Relaxed structures from a DFT study of one Pt atom on free-standing monolayer 1H-MoS2 with one S vacancy in the upper face, at 4% biaxial tension

They can include metastable forms and reference structures, such as a clean host or a free molecule. Learned potentials proposed many of the starting structures, and made any amorphous part.

A slab (Mo27PtS53), relaxed in r2SCAN+rVV10:
81
Lattice="14.8468 8.5718 0 -14.8468 8.5718 0 0 0 17" pbc="T T F"
Pt 13.05 9.602 6.367
S -1.633 3.023 7.434
S 11.406 8.465 7.434
S 1.693 2.843 7.542
S -11.54 8.592 7.543
S -1.621 14.246 7.542
S 1.631 14.26 7.543
S -6.6 5.715 7.58
S -3.303 5.738 7.573
S 0.028 5.737 7.572
S 3.313 5.71 7.59
S 6.599 5.7 7.591
S -8.247 8.568 7.587
S -4.949 8.57 7.594
S -1.643 8.57 7.591
S 1.66 8.571 7.594
S 4.945 8.563 7.594
S 8.22 8.554 7.573
S -9.884 11.422 7.591
S -6.599 11.411 7.594
S -3.294 11.41 7.59
S 0.008 11.411 7.591
S 3.298 11.42 7.587
S 6.592 11.421 7.58
S 9.895 11.425 7.56
S -4.96 14.242 7.572
S 4.942 14.284 7.575
S 0.057 17.104 7.55
Mo 0.043 3.798 9.049
Mo -13.189 9.513 9.044
Mo 13.203 9.515 8.977
Mo -3.273 15.198 9.049
Mo 0.008 15.228 9.044
Mo -3.3 3.814 9.063
Mo 3.311 3.797 9.099
Mo -8.255 6.663 9.098
Mo -4.948 6.664 9.104
Mo -1.641 6.659 9.097
Mo 1.664 6.665 9.107
Mo 4.955 6.658 9.113
Mo 8.254 6.654 9.097
Mo -9.902 9.515 9.102
Mo -6.601 9.513 9.114
Mo -3.294 9.514 9.113
Mo 0.008 9.516 9.113
Mo 3.303 9.522 9.114
Mo 6.597 9.515 9.104
Mo 9.889 9.513 9.063
Mo -8.242 12.369 9.113
Mo -4.946 12.361 9.107
Mo -1.639 12.369 9.099
Mo 1.65 12.38 9.102
Mo 4.944 12.38 9.098
Mo 8.25 12.374 9.085
Mo 3.268 15.251 9.068
S -1.602 2.782 10.509
S 11.631 8.559 10.509
S 1.625 2.801 10.584
S -6.602 5.701 10.613
S -3.29 5.694 10.609
S 0.013 5.684 10.602
S 3.304 5.699 10.628
S 6.612 5.708 10.627
S -11.609 8.561 10.593
S -8.259 8.556 10.625
S -4.947 8.56 10.63
S -1.643 8.555 10.627
S 1.657 8.565 10.633
S 4.955 8.566 10.631
S 8.265 8.565 10.609
S -9.898 11.416 10.626
S -6.594 11.417 10.633
S -3.289 11.424 10.627
S 0.006 11.426 10.626
S 3.302 11.436 10.625
S 6.603 11.429 10.613
S 9.916 11.413 10.585
S -4.921 14.281 10.602
S -1.619 14.326 10.584
S 1.622 14.336 10.593
S 4.92 14.296 10.601

A slab (Mo27PtS53), relaxed in r2SCAN+rVV10:
81
Lattice="14.8468 8.5718 0 -14.8468 8.5718 0 0 0 17" pbc="T T F"
Pt 0.003 17.139 6.003
S -1.672 2.828 7.933
S 1.67 2.828 7.933
S -11.561 8.603 7.934
S 11.56 8.603 7.933
S -1.616 14.281 7.933
S 1.616 14.281 7.934
S -4.951 2.858 7.965
S 4.949 2.858 7.966
S -9.91 5.721 7.952
S -6.602 5.716 7.959
S -3.304 5.709 7.957
S -0.001 5.699 7.95
S 3.301 5.709 7.958
S 6.6 5.717 7.959
S 9.908 5.721 7.951
S -8.252 8.578 7.959
S -4.95 8.572 7.961
S -1.65 8.568 7.958
S 1.648 8.568 7.958
S 4.947 8.572 7.961
S 8.25 8.578 7.958
S -6.597 11.432 7.959
S -3.294 11.429 7.958
S -0.001 11.426 7.966
S 3.292 11.428 7.959
S 6.595 11.432 7.959
S 0 17.141 8.061
Mo -0.001 3.77 9.448
Mo -11.58 6.685 9.45
Mo 11.579 6.685 9.448
Mo -6.603 3.812 9.478
Mo -3.297 3.805 9.479
Mo 3.295 3.806 9.479
Mo 6.601 3.813 9.479
Mo -8.256 6.673 9.473
Mo -4.95 6.666 9.478
Mo -1.652 6.657 9.471
Mo 1.649 6.657 9.472
Mo 4.948 6.666 9.478
Mo 8.254 6.673 9.472
Mo -13.184 9.53 9.462
Mo -9.904 9.524 9.48
Mo -6.6 9.527 9.478
Mo -3.298 9.524 9.478
Mo -0.001 9.519 9.479
Mo 3.295 9.524 9.478
Mo 6.598 9.526 9.478
Mo 9.902 9.524 9.479
Mo 13.183 9.53 9.461
Mo -4.942 12.385 9.472
Mo -1.648 12.385 9.479
Mo 1.646 12.385 9.48
Mo 4.94 12.385 9.473
Mo 0 15.222 9.462
S -1.621 2.823 10.982
S 1.619 2.824 10.982
S -4.95 2.858 10.996
S 4.948 2.859 10.997
S -9.923 5.729 10.976
S -6.607 5.719 10.994
S -3.297 5.711 10.995
S -0.002 5.683 10.975
S 3.294 5.711 10.995
S 6.605 5.719 10.994
S 9.922 5.73 10.975
S -11.59 8.562 10.984
S -8.253 8.572 10.996
S -4.95 8.572 10.996
S -1.65 8.562 10.994
S 1.647 8.562 10.994
S 4.947 8.572 10.996
S 8.251 8.571 10.995
S 11.589 8.562 10.983
S -6.593 11.435 10.994
S -3.299 11.433 10.995
S -0.001 11.427 10.997
S 3.297 11.433 10.996
S 6.591 11.434 10.994
S -1.637 14.327 10.983
S 1.636 14.326 10.984

A slab (Mo27PtS53), relaxed in r2SCAN+rVV10:
81
Lattice="14.8468 8.5718 0 -14.8468 8.5718 0 0 0 17" pbc="T T F"
Pt -1.65 14.257 5.96
S 0.001 0.001 7.994
S -1.669 2.833 7.956
S 1.662 2.836 7.954
S 4.949 2.856 7.991
S -6.603 5.715 7.99
S -3.304 5.707 7.99
S -0.003 5.703 7.982
S 3.3 5.706 7.989
S 6.598 5.714 7.991
S 9.908 5.725 7.988
S -11.56 8.592 7.956
S -8.254 8.576 7.988
S -4.952 8.569 7.995
S -1.652 8.567 7.996
S 1.649 8.565 7.992
S 4.947 8.57 7.993
S 8.251 8.575 7.991
S 11.554 8.591 7.958
S -6.595 11.431 7.992
S -3.289 11.425 7.996
S -0.006 11.42 7.999
S 3.288 11.43 7.99
S 6.593 11.428 7.99
S 9.893 11.43 7.992
S -1.614 14.28 8.011
S 1.612 14.292 7.966
S 4.94 14.288 7.981
Mo -1.636 0.946 9.466
Mo 1.632 0.946 9.463
Mo -3.299 3.798 9.505
Mo -0.003 3.771 9.476
Mo 3.294 3.796 9.504
Mo 6.598 3.809 9.509
Mo -8.258 6.67 9.503
Mo -4.952 6.662 9.51
Mo -1.652 6.654 9.506
Mo 1.648 6.654 9.505
Mo 4.946 6.662 9.51
Mo 8.251 6.668 9.507
Mo 11.557 6.703 9.496
Mo -9.911 9.525 9.504
Mo -6.603 9.523 9.51
Mo -3.304 9.521 9.515
Mo 0.003 9.516 9.515
Mo 3.296 9.523 9.51
Mo 6.598 9.524 9.51
Mo 9.908 9.53 9.506
Mo -4.94 12.386 9.506
Mo -1.642 12.356 9.526
Mo 1.638 12.388 9.508
Mo 4.939 12.385 9.503
Mo 8.243 12.382 9.509
Mo 0.026 15.279 9.491
Mo 3.269 15.252 9.478
S -1.616 2.805 11
S 1.611 2.803 10.999
S -4.949 2.858 11.027
S 4.943 2.853 11.025
S -6.609 5.715 11.025
S -3.297 5.702 11.026
S -0.002 5.679 11.008
S 3.292 5.701 11.025
S 6.6 5.714 11.026
S 9.912 5.729 11.018
S -11.613 8.567 10.998
S -8.262 8.57 11.024
S -4.956 8.566 11.03
S -1.651 8.559 11.028
S 1.651 8.558 11.028
S 4.947 8.57 11.028
S 8.256 8.573 11.025
S 11.607 8.584 11.011
S -6.595 11.433 11.024
S -3.307 11.426 11.038
S 0.01 11.418 11.04
S 3.293 11.436 11.024
S 6.59 11.432 11.025
S -1.622 14.342 10.99
S 1.636 14.339 11.013
S 4.923 14.299 11.008

A slab (Mo27PtS53), relaxed in r2SCAN+rVV10:
81
Lattice="14.8468 8.5718 0 -14.8468 8.5718 0 0 0 17" pbc="T T F"
Pt -0.198 2.242 6.731
S -2.359 2.604 6.665
S 1.939 3.007 7.076
S 11.305 8.417 7.068
S -9.885 5.71 7.245
S -6.62 5.717 7.233
S -3.31 5.751 7.15
S 0.092 5.806 7.201
S 8.154 8.539 7.246
S -11.454 8.575 7.153
S -8.213 8.571 7.245
S -4.945 8.577 7.234
S -1.63 8.591 7.223
S -3.304 11.405 7.238
S 0.011 11.419 7.242
S 9.707 11.403 7.189
S -4.993 14.233 7.246
S -1.688 14.208 7.159
S 1.691 14.229 7.172
S -0.007 17.038 7.23
S 6.608 5.713 7.286
S 3.373 5.784 7.281
S 1.684 8.612 7.26
S 4.948 8.585 7.289
S -9.79 11.446 7.268
S -6.575 11.416 7.267
S 3.312 11.423 7.26
S 6.549 11.424 7.264
Mo 12.952 9.455 8.374
Mo -3.387 3.799 8.573
Mo -13.059 9.582 8.589
Mo -0.007 15.112 8.633
Mo 0.238 3.913 8.68
Mo -11.552 6.686 8.717
Mo -4.939 6.659 8.723
Mo -1.624 6.659 8.694
Mo 9.82 9.483 8.709
Mo -1.657 12.364 8.744
Mo -3.317 15.211 8.701
Mo 3.419 3.851 8.767
Mo -8.24 6.674 8.763
Mo 1.685 6.724 8.777
Mo 4.983 6.692 8.816
Mo 8.241 6.656 8.789
Mo -9.856 9.519 8.757
Mo -6.577 9.511 8.776
Mo -3.288 9.511 8.754
Mo 0.013 9.53 8.765
Mo 3.306 9.546 8.802
Mo 6.577 9.533 8.802
Mo -8.193 12.38 8.804
Mo -4.933 12.354 8.778
Mo 1.662 12.382 8.756
Mo 4.936 12.391 8.783
Mo 8.195 12.386 8.76
S -1.588 2.793 9.863
S 11.581 8.586 10.147
S 1.727 2.839 10.196
S -4.934 2.853 10.2
S -3.275 5.644 10.177
S -11.592 8.587 10.217
S -1.627 14.317 10.22
S 1.631 14.336 10.229
S -9.918 5.749 10.268
S -6.582 5.722 10.27
S 0.016 5.743 10.256
S 3.332 5.738 10.313
S 6.63 5.713 10.331
S -4.921 8.537 10.273
S -1.643 8.534 10.252
S -8.234 8.563 10.292
S 1.649 8.604 10.313
S 4.95 8.595 10.335
S 8.245 8.571 10.299
S -9.842 11.417 10.303
S -6.556 11.403 10.315
S -3.276 11.407 10.285
S -0.002 11.44 10.273
S 3.289 11.459 10.309
S 6.582 11.45 10.313
S -4.918 14.281 10.276

A slab (Mo27PtS53), relaxed in r2SCAN+rVV10:
81
Lattice="14.8468 8.5718 0 -14.8468 8.5718 0 0 0 17" pbc="T T F"
S -0.001 0 6.944
S -4.956 2.86 6.892
S -1.668 2.859 6.868
S 1.666 2.859 6.868
S 4.954 2.86 6.893
S -9.903 5.717 6.891
S -6.602 5.716 6.89
S -3.304 5.717 6.889
S -0.001 5.709 6.89
S 3.301 5.717 6.889
S 6.599 5.716 6.89
S 9.901 5.717 6.89
S -11.538 8.585 6.869
S -8.245 8.573 6.89
S -4.95 8.571 6.892
S -1.651 8.569 6.89
S 1.649 8.569 6.89
S 4.948 8.572 6.892
S 8.243 8.573 6.889
S 11.536 8.585 6.868
S -6.598 11.43 6.891
S -3.301 11.425 6.889
S -0.001 11.422 6.893
S 3.299 11.425 6.89
S 6.595 11.43 6.891
S -1.644 14.27 6.869
S 1.642 14.27 6.869
Mo -1.691 0.975 8.392
Mo 1.689 0.976 8.392
Mo -6.605 3.812 8.41
Mo -3.304 3.815 8.408
Mo -0.001 3.792 8.399
Mo 3.301 3.815 8.408
Mo 6.602 3.812 8.41
Mo -11.563 6.675 8.4
Mo -8.251 6.67 8.408
Mo -4.951 6.667 8.41
Mo -1.653 6.664 8.407
Mo 1.65 6.664 8.408
Mo 4.949 6.667 8.41
Mo 8.248 6.669 8.407
Mo 11.561 6.675 8.399
Mo -9.893 9.524 8.409
Mo -6.599 9.525 8.41
Mo -3.3 9.523 8.41
Mo -0.001 9.518 8.41
Mo 3.298 9.523 8.41
Mo 6.596 9.525 8.41
Mo 9.89 9.524 8.407
Mo -4.947 12.381 8.407
Mo -1.654 12.375 8.408
Mo 1.651 12.376 8.409
Mo 4.945 12.381 8.408
Mo -0.001 15.191 8.392
S -1.644 2.841 9.917
S 1.642 2.842 9.917
S -4.955 2.86 9.925
S 4.953 2.86 9.925
S -9.909 5.72 9.919
S -6.603 5.717 9.928
S -3.301 5.715 9.928
S -0.001 5.702 9.918
S 3.299 5.716 9.928
S 6.601 5.717 9.928
S 9.907 5.72 9.918
S -11.566 8.573 9.918
S -8.248 8.571 9.928
S -4.95 8.571 9.928
S -1.651 8.567 9.928
S 1.649 8.567 9.928
S 4.948 8.571 9.928
S 8.246 8.571 9.928
S 11.563 8.573 9.917
S -6.596 11.431 9.928
S -3.301 11.427 9.928
S -0.001 11.423 9.925
S 3.299 11.428 9.928
S 6.594 11.431 9.928
S -1.641 14.3 9.917
S 1.638 14.3 9.918
Pt 0 17.142 10.131

A slab (Mo27PtS53), relaxed in r2SCAN+rVV10:
81
Lattice="14.8468 8.5718 0 -14.8468 8.5718 0 0 0 17" pbc="T T F"
S -1.727 2.943 6.945
S 1.614 3.079 6.857
S -2.007 14.177 6.924
S -0.03 0.204 7.003
S -4.947 2.868 7.009
S -9.598 5.549 6.954
S 9.655 5.63 6.95
S -6.502 5.694 7.021
S 6.485 5.661 6.991
S -3.293 5.763 7.006
S -0.047 5.793 6.989
S 3.257 5.772 6.981
S -11.572 8.423 7.033
S -8.264 8.539 7.025
S 4.941 8.545 7.001
S 8.192 8.523 6.999
S -4.976 8.568 7.023
S -1.67 8.628 7.011
S 1.627 8.613 7.002
S 11.386 8.591 6.966
S 6.689 11.344 7.011
S -9.956 11.377 6.998
S -6.693 11.372 7.007
S -3.417 11.386 6.996
S 3.4 11.368 7.014
S -0.007 11.509 7.017
S 2.006 14.202 6.98
Mo -1.795 1.066 8.443
Mo 1.699 1.31 8.398
Mo -6.548 3.783 8.542
Mo 6.509 3.765 8.522
Mo -3.304 3.859 8.523
Mo -0.045 3.875 8.481
Mo 3.26 3.87 8.487
Mo 8.111 6.601 8.515
Mo 11.208 6.603 8.475
Mo -4.911 6.676 8.547
Mo -1.666 6.724 8.527
Mo 1.611 6.709 8.512
Mo 4.894 6.657 8.52
Mo -9.934 9.474 8.528
Mo -6.641 9.495 8.544
Mo -3.346 9.532 8.537
Mo 3.318 9.491 8.528
Mo 6.599 9.463 8.532
Mo 9.826 9.523 8.518
Mo -0.013 9.58 8.518
Mo -5.077 12.343 8.52
Mo 1.784 12.329 8.527
Mo 5.101 12.285 8.544
Mo -1.791 12.36 8.481
Mo 3.747 14.96 8.544
Pt -0.983 15.694 8.456
Mo 1.427 15.917 8.517
Mo -8.126 6.615 8.55
S 4.864 2.819 10.026
S -4.927 2.85 10.049
S -1.668 2.863 10.013
S 1.598 2.976 10.036
S 3.245 5.743 10.034
S 6.489 5.663 10.048
S -0.033 5.756 10.027
S -11.726 8.473 9.976
S 8.21 8.51 10.044
S -1.655 8.628 10.046
S 1.621 8.603 10.038
S 11.457 8.574 9.988
S -3.385 11.429 10.041
S -0.029 11.521 9.998
S -1.936 14.283 9.99
S -9.604 5.55 10.143
S -6.498 5.688 10.076
S -3.272 5.747 10.064
S 9.691 5.652 10.056
S -8.281 8.549 10.06
S 4.936 8.534 10.055
S -4.969 8.577 10.067
S 6.691 11.332 10.07
S -6.691 11.392 10.053
S 3.385 11.361 10.053
S 1.977 14.201 10.08

A slab (Mo27PtS53), relaxed in r2SCAN+rVV10:
81
Lattice="14.8468 8.5718 0 -14.8468 8.5718 0 0 0 17" pbc="T T F"
S -2.165 13.827 6.699
Pt -1.503 15.936 6.818
S 11.342 8.625 6.953
S 0.271 0.161 7.122
S -1.644 3.01 7.052
S 9.647 5.605 7.08
S 0.034 11.394 7.139
S 1.8 14.269 7.125
S -4.979 2.898 7.167
S 1.74 2.939 7.178
S -9.825 5.71 7.221
S -6.586 5.72 7.229
S 3.306 5.74 7.235
S 6.525 5.698 7.228
S -3.304 5.755 7.2
S 0.024 5.754 7.203
S -4.971 8.54 7.236
S -11.419 8.597 7.199
S -1.652 8.56 7.207
S 1.665 8.573 7.209
S 4.934 8.572 7.224
S 8.169 8.569 7.175
S -3.402 11.288 7.164
S -6.665 11.374 7.225
S 3.334 11.421 7.203
S 6.6 11.431 7.214
S 4.958 2.862 7.255
S -8.221 8.563 7.252
Mo -1.676 1.108 8.434
Mo 11.337 6.55 8.426
Mo 9.856 9.534 8.639
Mo -1.69 12.305 8.563
Mo 0.323 15.319 8.594
Mo -6.591 3.811 8.726
Mo -3.288 3.827 8.669
Mo 0.025 3.824 8.679
Mo -11.472 6.668 8.718
Mo -1.641 6.67 8.725
Mo 1.655 6.687 8.743
Mo 8.19 6.652 8.701
Mo -3.317 9.481 8.736
Mo 0.008 9.53 8.703
Mo 3.3 9.532 8.736
Mo 6.583 9.527 8.729
Mo -13.055 9.6 8.67
Mo -5.012 12.343 8.688
Mo 1.672 12.395 8.678
Mo 4.97 12.382 8.737
Mo 3.318 3.847 8.76
Mo 6.582 3.806 8.766
Mo -8.213 6.659 8.764
Mo -4.941 6.656 8.754
Mo 4.929 6.683 8.762
Mo -9.853 9.528 8.773
Mo -6.596 9.502 8.772
S -1.609 14.358 9.842
S 11.62 8.507 9.954
S -1.617 2.803 10.131
S 1.634 2.852 10.234
S -3.275 5.687 10.239
S 0.003 5.701 10.233
S -1.631 8.574 10.243
S 8.268 8.576 10.21
S -3.287 11.444 10.184
S 3.285 11.448 10.233
S 9.934 11.402 10.196
S -0.033 11.475 10.164
S -4.959 14.274 10.162
S 1.722 14.307 10.236
S 4.951 2.869 10.293
S -9.866 5.705 10.266
S -6.572 5.688 10.276
S 3.286 5.743 10.286
S 6.588 5.728 10.27
S -11.545 8.57 10.254
S -8.226 8.555 10.301
S -4.936 8.551 10.285
S 1.639 8.599 10.252
S 4.944 8.595 10.269
S -6.598 11.423 10.271
S 6.612 11.425 10.254

A slab (Mo27PtS53), relaxed in r2SCAN+rVV10:
81
Lattice="14.8468 8.5718 0 -14.8468 8.5718 0 0 0 17" pbc="T T F"
S 14.118 8.243 6.717
S 1.698 14.185 6.945
S -11.133 8.533 6.975
S 11.257 8.506 7.049
S -1.945 14.027 6.971
S -1.614 2.886 7.096
S 1.789 3.105 7.145
S -9.759 5.651 7.118
S -0.026 11.383 7.137
S -4.95 2.86 7.182
S 5.008 2.933 7.23
S 9.756 5.649 7.163
S -6.544 5.697 7.19
S -3.272 5.712 7.182
S 6.57 5.741 7.223
S 0.03 5.767 7.196
S 3.344 5.84 7.212
Pt -13.421 8.15 7.208
S -4.922 8.531 7.208
S -8.123 8.57 7.189
S -1.648 8.557 7.193
S 1.659 8.603 7.192
S 4.947 8.615 7.215
S 8.163 8.569 7.198
S -3.379 11.326 7.175
S -6.612 11.409 7.213
S 3.323 11.421 7.159
S 6.624 11.423 7.193
Mo -0.333 15.023 8.316
Mo 12.945 9.445 8.427
Mo -11.414 6.634 8.535
Mo -1.728 12.305 8.641
Mo 1.629 12.395 8.604
Mo -3.416 15.167 8.604
Mo 2.089 1.332 8.675
Mo -6.577 3.806 8.712
Mo -3.256 3.795 8.666
Mo 0.075 3.835 8.666
Mo 6.626 3.843 8.746
Mo 3.355 3.979 8.749
Mo -4.913 6.635 8.724
Mo -8.186 6.652 8.696
Mo -1.636 6.668 8.712
Mo 1.671 6.732 8.728
Mo 8.201 6.672 8.727
Mo -9.76 9.543 8.7
Mo -6.544 9.505 8.736
Mo -3.298 9.48 8.725
Mo -0.004 9.531 8.697
Mo 9.826 9.502 8.687
Mo 3.294 9.566 8.716
Mo 6.582 9.55 8.737
Mo -4.981 12.341 8.713
Mo 4.972 12.387 8.686
Mo 4.959 6.741 8.755
S 1.538 14.427 9.938
S -1.597 2.688 10.075
S 11.532 8.502 10.118
S -1.721 14.27 10.081
S -4.908 2.845 10.202
S 4.994 2.892 10.242
S -9.89 5.725 10.175
S -6.568 5.695 10.239
S -3.256 5.664 10.225
S 0.011 5.717 10.21
S -11.414 8.572 10.157
S -8.177 8.555 10.241
S -1.629 8.565 10.237
S 1.641 8.629 10.241
S -3.314 11.394 10.225
S -0.002 11.471 10.162
S 3.258 11.506 10.188
S 6.604 11.459 10.237
S -4.978 14.265 10.207
S 1.712 3.033 10.28
S 6.596 5.745 10.273
S 3.32 5.84 10.283
S -4.915 8.527 10.259
S 4.934 8.645 10.266
S 8.225 8.581 10.25
S -6.584 11.417 10.26
